Computed values

When half-Heusler TiPtGe ((001) in-plane biaxial strain of +0.8%) is calculated with PET-OMat-S (machine-learned potential), the mean atomic volume is 18.0 Å³/atom.